Calculated properties

- Sn$_{3}$Ge$_{3}$STe$_{5}$ (space group Cm, no. 8): DFT-r2SCAN average volume per atom 29.7 Å3/atom
- GeSb$_{2}$S$_{4}$ (space group I-4m2, no. 119): rev-vdW-DF2 calculated band-gap energy 0.00 eV
- FeCo$_{2}$Ga$_{4}$ (space group I4/mmm, no. 139): DFT-r2SCAN (remark: doubtful) DOS near E$_{F}$ (about ±0.2 eV) 0.280 states/eV per atom, spin polarization around the Fermi energy -55.11 %, highest spin moment of any atom 1.735 Bohr magnetons
- Rb2WBr6 (space group Fm-3m), in the Rb2UBr6 lattice: DFT-r2SCAN DOS near E$_{F}$ (about ±0.2 eV) 1.459 states/eV per atom